{"formula": "TaNb14Pt", "sg": "Cmmm", "xc": "DFT (r2SCAN)", "shear modulus [GPa]": 40.8, "Young's modulus [GPa]": 114, "ν": 0.40, "crystallographic density D_x [g/cm³]": 9.81, "bulk modulus under hydrostatic loading [GPa]": 185, "A_U": 0.89}
{"formula": "CsLaSnBr6", "sg": "P312", "xc": "r²SCAN+rVV10", "magnitude of e²qQ/h at the Br site [MHz]": 68.8, "highest NQR transition frequency for Br [MHz]": 38.0}
{"formula": "Hf2OsH2", "sg": "I4/mmm", "xc": "DFT (r2SCAN)", "first-neighbor distance r(Hf–H) [Å]": 2.08, "first-neighbor distance r(Hf–Os) [Å]": 2.80}
{"formula": "ZnFe(O2)F5", "sg": "Imma", "xc": "hybrid DFT (HSE06)", "calculated smallest direct band-gap energy E_g,dir [eV]": 4.74}